Simulation summary

- Ba2CuFeO3S (space group P4/nmm): HSE06 net magnetic moment 0.6 μB/atom